crystal	system	theory	remark	segregation energy from an interstitial site in bulk W (negative if bound) [eV]
N at the Σ7 (321)/[-111] symmetric tilt GB in bcc W	most stable interstitial site, one solute atom per 0.94 nm²	DFT (r2SCAN)	this method missed its lab check	-2.30